First-principles data

r²SCAN+U and HSE06 predicts that Ni5O8 [R-3m, No. 166] has a highest LO frequency of the IR-active modes of 677 1/cm. r2SCAN predicts that Y(SeO3)2 [P2_1/c, No. 14] (remark: may be too low, without LO-TO splitting) has a largest phonon frequency in the Brillouin zone of 845 1/cm. r2SCAN predicts that RbNdP4O12 [C2/c, No. 15] (at a temperature of 300 K) has a frequency below which phonons contribute 50% of κL in 100 nm grains of 54 1/cm and a frequency below which phonons contribute 90% of κL in 100 nm grains of 388 1/cm. HSE06 predicts that CaCoN3 [C2/m, No. 12] has a high-frequency dielectric constant of 6.52, a refr. index of 2.55, a birefringence δ of 1.485, an optical reflectivity at photon energies below Eg of 0.191 and an electronic polarizability of 11.4 Å³ per formula unit.